Calculated properties

interstitial O at the asymmetric 52.2° grain boundary (3 -4 0)/(2 -11 10) (Σ75) in bcc Mo, site ranked 27 of 142 from the most stable by a learned potential, 0.67 solute atoms per nm² / LAK + Landauer transport (remark: the same calculation in r2SCAN missed its lab check on pure metals' clean boundaries; the solute changed the boundary's structure) / added area-specific resistance vs. the undoped boundary 0.068 fΩ m² / RA 1.07 fΩ m² / R̄ (incident from (3 -4 0) grain) 55.2 % / R̄ (incident from (2 -11 10) grain) 54.4 % / area-normalized Landauer conductance 0.5136 ×10¹⁵ S/m²